Calculated properties

Calculations on Al on Zr's site next to Y on Hf's site in HfZrO4 in Pc (polar orthorhombic phase, Hf and Zr in alternate (001) planes, charge -2, atom: Al with 6 O at 1.86 to 2.09 Å, part of the defect) with PBEsol ΔSCF on r2SCAN geometries (remark: such values missed their lab check, which had only other elements) yield an Al 2p XPS chemical shift vs. Al on the Hf site (q = -1) of -0.19 eV.

Calculations on HF-induced splitting of Si(OH)₃-NHSi(CH₃)₃ (SiCN model cluster) at its Si–N bond with H₃O⁺ as co-reactant under aqueous conditions (3 further explicit waters, etchant at 1 mol/L, its parts already together, associative path) with PBE0-D3(BJ)/SMD//B3LYP-D4 (remark: this method missed its lab check; the change with temperature is unreliable; ωB97M-V's Si-N barriers are far below those from measured etch rates) yield a common logarithm of the transition-state theory (TST) rate per bond per second with 1 molar pre-associated etchant at 80 °C of 7.9.

Calculations on the band of the bend of OH bonded to three La (mixed with the bend of OH bonded to Hf and two La; the 3rd highest in wavenumber of 3 such; 6 modes per cell) at the reacting site after the step O-H* + HfCl4 → O-HfCl3* + HCl on hydroxylated hexagonal La2O3(0001), with 10.0 OH per nm² (1.2 nm² cell) with PBEsol (remark: not checked against measurements; one of several forms of this termination; the product may have lower forms; less sure, as it couples to atoms that were held) yield an IR intensity per cell with the field normal to the surface of 6.9 km/mol.

With DD-r2SCAN, we obtain for a nearest-neighbor Mo(In)–Al(In) pair in bixbyite diindium trioxide in Ia-3 (in its lowest form at each charge) (remark: the supercell may bias an open shell's anisotropy; not checked against measurements) a lower bound over defect orientations of the formation energy change per unit tensile biaxial strain in the (001) plane, charge +1, Fermi level at VBM of 163 meV/%, a maximum dE_f/dε over defect orientations for biaxial tensile strain in the (001) plane, q = +1, EF at the VBM of 186 meV/%, a strain sensitivity of the defect formation energy under [110] uniaxial tensile stress, signed minimum over orientations (q = +1, Fermi level at VBM) of 43 meV/% and a formation energy change per unit tensile strain under [110] uniaxial stress, highest value over orientations, q = +1, EF at the valence band maximum of 83 meV/%.

Calculations on a nearest-neighbor Beᵢ–Fe(Ga) pair in α-gallium mononitride (charge 0, Cs symmetry) with r2SCAN yield a mean Be–N distance (defect Be to 2 N neighbours) of 1.612 angstrom and a total magnetic moment (spin contribution) of 3 μ_B.

Calculations on F at a vacancy trap on the Si sublattice of NiSi₂ (nickel disilicide) in Fm-3m (F next to 1 Si and 1 Ni) with RPBE on rescaled r2SCAN geometries (remark: not checked against measurements) yield a binding energy of interstitial fluorine to the vacancy excluding ZPE (positive for attraction) of 1.26 eV and a trapping energy of interstitial fluorine at the vacancy (positive if trapping is favourable, including r2SCAN zero-point energy) of 1.24 eV.

With HSE06+D3(BJ)//r2SCAN+rVV10, we obtain for a supported Bi_2 cluster on bare GaAs(110) (unreacted with the surface) (remark: the same calculation in r2SCAN+rVV10 missed its lab check) a ΔE(upright or heaped − flat-lying) of 1.10 eV.

With rev-vdW-DF2, we obtain for an ordered monolayer of the alcohol C10H5F17O (R-OH → RO* + H*, R = 1H,1H,2H,2H-perfluorodecyl, H* on a surface anion) on bare (101) surface of anatase TiO₂ (3.45 molecules per nm², 2 per cell) (remark: this kind of calculation missed its lab check; protons moved, so the layer isn't quite the equation's product) a SAM thickness (uncoated surface's top atom to molecules' top atom, H atoms excluded) of 13.3 angstrom.

Calculations on a nearest-neighbor W(Hf)–Si(Hf) pair in monoclinic hafnium(IV) oxide in P2₁/c (charge 0, spin 1, about C1 symmetry, nucleus: W with 7 O at 2.03 to 2.36 Å, part of the defect and with the most spin) with HSE06 (remark: transition-metal guests' couplings missed their lab check; the orbital term is left out, and may be large; the isotropic part lacks core polarization; in a test radical the isotropic part was over 25% off the all-electron value) yield a dipolar hyperfine constant T(¹⁸³W) (A∥ = A_iso + 2T) of 12.7 MHz.

Calculations on Be migration by the interstitial mechanism in TaN in P-62m with optB86b-vdW on r2SCAN geometries (remark: not checked against measurements) yield an activation energy for migration in the [001] direction of 0.94 eV and a barrier to long-range 3D migration of 2.04 eV.

With r2SCAN, we obtain for an O atom (bonded to 1 In, 1 Ga and 2 Zn at 1.91 to 2.22 Å) in amorphous In-Ga-Zn oxide (In:Ga:Zn = 3:2:1) (defect-free, quenched sample 4) (remark: such values missed their lab check; a learned potential made the glass) a ¹⁷O NMR quadrupolar coupling parameter C_Q of 3.81 MHz and an asymmetry ηQ of the quadrupole coupling tensor of 0.55.

With r2SCAN+rVV10, we obtain for isolated Sc atom on substrate-free 1H-MoSe₂ single layer with two side-by-side through-thickness Se divacancies (at the transition state for passing through) a deformation energy of the sheet of 1.98 eV.